* an As dangling bond (backed by one As, one Ga and one In) near the interface of Al2O3 on As-terminated In0.5Ga0.5As(001), 1.3 Å into the In0.5Ga0.5As from interface 1, the upper As-terminated (001) face of In0.5Ga0.5As against Al2O3, total charge 0, reaction: As-H + H′2 → As-H′ + HH′: DFT-HSE06 (remark: one path at one site in one model; not checked against measurements) initial-state energy relative to the isolated neutral passivated site and gas-phase H2 0.17 eV, TS energy vs. isolated neutral passivated site + H2(g) 2.45 eV, final-state energy E_FS measured from the neutral passivated site and gas-phase H2 at infinite separation 0.70 eV
* trivalent silicon defect bonded to three oxygen atoms near the interface of SiO2 on the polar faces of 4H-SiC, 4.6 Å into the amorphous SiO2 from interface 1, the Si face, (0001), of 4H-SiC against SiO2, total charge 0, reaction: Si-H + H′2 → Si-H′ + HH′: HISS (remark: one path at one site in one model; the same calculation in HSE06 missed its lab check) initial-state energy relative to the isolated neutral passivated site and gas-phase H2 0.03 eV, TS energy vs. isolated neutral passivated site + H2(g) 3.03 eV, final-state energy E_FS measured from the neutral passivated site and gas-phase H2 at infinite separation 0.05 eV
* O dangling bond (backed by two Hf) near the interface of amorphous HfO2 on monolayer WS2, 1.1 Å into the amorphous HfO2 from interface 2, total charge 0, reaction: O-H + H′2 → O-H′ + HH′: RPBE (remark: one path at one site in one model; not checked against measurements) initial-state energy relative to the isolated neutral passivated site and gas-phase H2 0.89 eV, TS energy vs. isolated neutral passivated site + H2(g) 3.53 eV, final-state energy E_FS measured from the neutral passivated site and gas-phase H2 at infinite separation 0.89 eV
* nitrogen dangling bond with two Ga and one Al back-bond neighbors near the interface between Al2O3 and Al0.25Ga0.75N(0001), 1.1 Å into the Al0.25Ga0.75N from interface 2, the N face, (000-1), of Al0.25Ga0.75N against Al2O3, total charge 0, reaction: N-H + H′2 → N-H′ + HH′: DFT-r2SCAN (remark: one path at one site in one model; not checked against measurements) initial-state energy relative to the isolated neutral passivated site and gas-phase H2 1.42 eV, TS energy vs. isolated neutral passivated site + H2(g) 4.05 eV, final-state energy E_FS measured from the neutral passivated site and gas-phase H2 at infinite separation 1.42 eV
* near-interface Si dangling bond with three Si back-bonds at Si2N2O/Si(001), 1.0 Å into the Si from interface 2, total charge 0, reaction: Si-H + H′2 → Si-H′ + HH′: r2SCAN+rVV10 (remark: one path at one site in one model; the same calculation in HSE06 missed its lab check) initial-state energy relative to the isolated neutral passivated site and gas-phase H2 0.69 eV, TS energy vs. isolated neutral passivated site + H2(g) 2.54 eV, final-state energy E_FS measured from the neutral passivated site and gas-phase H2 at infinite separation 0.69 eV
* dangling bond on an N atom bonded to three Ga, near Si3N4/polar-GaN interfaces, 0.9 Å into the GaN from interface 2, the N face, (000-1), of GaN against Si3N4, total charge 0, reaction: N-H + H′2 → N-H′ + HH′: r2SCAN+rVV10 (remark: one path at one site in one model; not checked against measurements) initial-state energy relative to the isolated neutral passivated site and gas-phase H2 0.01 eV, TS energy vs. isolated neutral passivated site + H2(g) 2.15 eV, final-state energy E_FS measured from the neutral passivated site and gas-phase H2 at infinite separation 0.73 eV
* near-interface N dangling bond back-bonded to three Ga atoms in Al2O3/GaN(0001), 1.1 Å into the GaN from interface 2, the N face, (000-1), of GaN against Al2O3, total charge 0, reaction: N-H + H′2 → N-H′ + HH′: DFT-r2SCAN (remark: one path at one site in one model; not checked against measurements) initial-state energy relative to the isolated neutral passivated site and gas-phase H2 1.39 eV, TS energy vs. isolated neutral passivated site + H2(g) 3.25 eV, final-state energy E_FS measured from the neutral passivated site and gas-phase H2 at infinite separation 1.39 eV
* Al(N)3 dangling-bond defect near the interfaces of Si3N4 with the polar faces of Al0.25Ga0.75N, 0.7 Å into the Al0.25Ga0.75N from interface 1, the metal face, (0001), of Al0.25Ga0.75N against Si3N4, total charge 0, reaction: Al-H + H′2 → Al-H′ + HH′: r2SCAN+rVV10 (remark: one path at one site in one model; not checked against measurements) initial-state energy relative to the isolated neutral passivated site and gas-phase H2 0.67 eV, final-state energy E_FS measured from the neutral passivated site and gas-phase H2 at infinite separation 0.67 eV
* Si dangling bond back-bonded to three O atoms near the interface of SiO2 on Si0.75Ge0.25(001) strained to Si, 3.6 Å into the amorphous SiO2 from interface 2, total charge 0, reaction: Si-H + H′2 → Si-H′ + HH′: r2SCAN+rVV10 (remark: one path at one site in one model; the same calculation in HSE06 missed its lab check) initial-state energy relative to the isolated neutral passivated site and gas-phase H2 0.18 eV, TS energy vs. isolated neutral passivated site + H2(g) 2.53 eV, final-state energy E_FS measured from the neutral passivated site and gas-phase H2 at infinite separation -0.09 eV